First-principles data

According to PBE0-D3(BJ)/SMD//B3LYP-D4, the Nb–N bond-breaking step in wet etching of surface-oxidized niobium nitride by aqueous H2O2 (NbO(OH)2-NHNbO(OH)2 cluster, no O–O scission) (3 additional explicit water molecules, 1 M etchant, alternative to the lowest pathway found, incoming group binds to the metal first) (remark: this method missed its lab check; the metal has fewer neighbors than in many solids, so may react far more easily than its film; the metal may hold too few waters; ωB97M-V's barriers on metals are below measured ones; forms with a further bridge, which can be much lower, were left out) has a Gibbs free energy barrier at 25 °C (largest rise from the reactants or any preceding minimum) of 39.7 kJ/mol.
According to r²SCAN, an In atom (bonded to 5 O; 3.75 Å from the defect) at an O vacancy with one H 2.3 Å away (charge -1; as H on metal; the missing O was bonded to 2 In and 1 Zn; the metals nearest to the vacant site are In at 1.6 Å, In at 1.8 Å, Zn at 2.3 Å, Zn at 2.8 Å and Zn at 3.3 Å) in a-In–Ga–Zn–O with cation ratio In:Ga:Zn = 2:1:2 (remark: such values missed their lab check, which had only other elements; a learned potential made the glass; metals trap two of the electrons, and in HSE06 such forms are almost never as stable as charge +1) has a QCC C_Q for In-115 of 167 MHz and a quadrupolar asymmetry of 0.09.
At the RPBE//r2SCAN+rVV10 level, the etch step F2(g) → F (on the site's own Si and its neighbour Si) + F (on the site's own Si), with the surface's Si-Si parted (the first reaction of F2 near the Si-Si back bond of (*Si)(*SiF)SiF2; once the site has reacted with 1 F2) on fluorine-terminated silicon (110) with one Si-F bond per top-layer atom (1.25 nm² surface cell) (remark: not checked against measurements) shows a reactant adsorption energy (negative if bound) of 0.09 eV and a reaction energy from separated reactants to product of -5.76 eV.
At the RPBE on rescaled rev-vdW-DF2 geometries level, outward diffusion of N at the Si/Ti-terminated Ti5Si3(0001) surface (the most weakly bound atom of an adsorbed layer of 10.4 N atoms/nm² (5 per cell), with the others left on the surface, from its most stable site 2.15 to 4.3 Å deep to that up to 2.15 Å deep) (remark: not checked against measurements; metastable, as a structure with one of the layer's atoms under the surface lies lower; not the effective barrier, as the route passes a lower minimum that would trap the atom) shows a transition-state energy relative to the initial state, excluding zero-point energy of 2.38 eV.
According to optB88-vdW on rev-vdW-DF2 geometries, an ordered monolayer of C6H6O (R-OH → RO* + ½ H2, R = phenyl) on clean NiAl(110) (molecules packed at 3.46 per nm², 2 to a cell) (remark: this kind of calculation missed its lab check; such changes were mostly too negative; noisy by about 0.05 eV) has a work function difference (coated minus uncoated) of -1.13 eV.
According to ωB97X-D3(BJ), the product complex of the gas-phase ligand exchange Ir(cod)Cp + Al(CH3)3 → Ir(CH3)(cod) + Al(CH3)2Cp (singlet; cod: 1,5-cyclooctadiene) has an Al–C distance (bond formed in the reaction) of 2.21 angstrom and a MBO(Al–C) for the bond formed during the reaction of 0.62.
According to r²SCAN, an O atom (bonded to 1 In, 2 Ga and 1 Zn; 3.51 Å from the defect) at interstitial H (charge +1; as a hydroxyl; nearest metals Zn at 2.3 Å, Ga at 2.5 Å, Ga at 2.6 Å, In at 2.6 Å and In at 2.9 Å) in a-In–Ga–Zn–O with cation ratio In:Ga:Zn = 2:1:3 (remark: not checked against measurements; a learned potential made the glass; without the cell's charged background, about 0.2 eV higher per unit of positive charge; with the core hole its sign may differ) has an initial-state contribution to the O 1s binding energy shift from the average over O atoms in the defect-free film of 0.37 eV and an O 1s binding energy shift in the initial-state approximation, relative to the same atom without the defect of 0.07 eV.
According to r2SCAN+rVV10 on rescaled r2SCAN geometries, sulfur trapped by the silicon vacancy in moly disilicide (I4/mmm) (S coordinated by 5 Mo and 9 Si) (remark: not checked against measurements) has a binding energy of interstitial sulfur to the vacancy excluding ZPE (positive for attraction) of 7.40 eV and a S–vacancy binding energy (relative to interstitial S, positive for attraction, with r2SCAN ZPE correction) of 7.42 eV.
According to HSE06 on r2SCAN+rVV10 geometries, neodymium-doped HfO2 in the polar Pca2_1 phase, Nd on 6.25% of cation sites with compensating V_O on 1.56% of O sites ((111) film, -2% biaxial strain, Hf30Nd2O63 SQS cell, homogeneous polarization switching via the tetragonal phase) (remark: not checked against measurements) has a ΔEsw (switching barrier) of 57.6 meV per formula unit.
At the DD-PBE0 on HSE06 geometries level, a Pd-for-Ga substitution in zinc-blende gallium monophosphide (charge 0, spin 3/2, about Td symmetry, nucleus: Ga with 4 P at 2.36 Å, 5.45 Å from the atom with the most spin, mean of 6 alike) (remark: the ground state is unsure) shows a site spin magnetisation (Voronoi-cell integration) of 0.000 electrons.
At the r²SCAN level, elemental ruthenium (P63/mmc) (shear plane (11-22), shear direction [-1-123], remaining stresses zero) shows a minimum phonon frequency over q-points commensurate with a small supercell at a shear strain of 7% (excluding acoustic modes at Γ, imaginary given as negative) of 1.42 THz.
At the HISS level, a V_N center near the BN (hexagonal)/WSe2 (monolayer) interface (5.1 Å into the h-BN from interface 1, at a site bonded to 3 B, Fermi level at the VBM of monolayer WSe2, against N2 molecules) (remark: one site in one model; not checked against measurements) shows a defect formation energy in charge state 0 of 8.65 eV.
According to HSE06 on r2SCAN geometries, an O atom (bonded to 1 In and 2 Ga; 2.74 Å from the defect) at interstitial H (charge -1; as a hydroxyl; nearest metals In at 2.5 Å, Ga at 2.6 Å, In at 2.6 Å, In at 2.7 Å and In at 3.3 Å) in amorphous indium gallium oxide with an atomic In:Ga ratio of 2:1 (remark: such values missed their lab check; a learned potential made the glass; metals trap two of the electrons, and in HSE06 such forms are almost never as stable as charge +1) has an electric quadrupole coupling constant C_Q of the O-17 nucleus of 5.91 MHz.
According to RPBE, a single W adatom on the Zr(0001) surface (remark: the same calculation in r2SCAN+rVV10 missed its lab check on metal adatoms; the program warned about an electronic state; functionals disagree on its spin; the slab's magnetism may be an artefact) has an adsorption energy referenced to the isolated gas-phase atom (negative if bound) of -5.094 eV.
According to r²SCAN, the Mn-H pair (Mn on Mo's site and interstitial H) in Mo (Im-3m) (108-site supercell, 1.75 Å apart, sharing 2 host neighbours, H beside 3 Mo) (remark: the functionals find different magnetic states; this functional magnetizes the host in some of these cells, perhaps spuriously) has a local magnetic moment on Mn of 3.38 μ_B and a local magnetic moment on H of 0.01 μ_B.
At the transition-state theory with Eckart tunneling on r2SCAN-D4//ωB97X-D3(BJ) level, the gas-phase protolysis TaCl5 + CH3C(O)OH → Ta(CH3C(O)O)Cl4 + HCl (remark: the same calculation in ωB97M-V missed its lab check on rates; part of the path wasn't followed, so the barrier may be higher; overstated, as the saddle lies below the reactants) shows a log₁₀ of the rate coefficient in cm³ molecule⁻¹ s⁻¹ at 100 °C in the high-pressure limit of -13.6, a log₁₀ of the rate coefficient in cm³ molecule⁻¹ s⁻¹ at 200 °C in the high-pressure limit of -13.7, a log₁₀ of the rate coefficient in cm³ molecule⁻¹ s⁻¹ at 300 °C in the high-pressure limit of -13.7 and a log₁₀ of the rate coefficient in cm³ molecule⁻¹ s⁻¹ at 400 °C in the high-pressure limit of -13.6.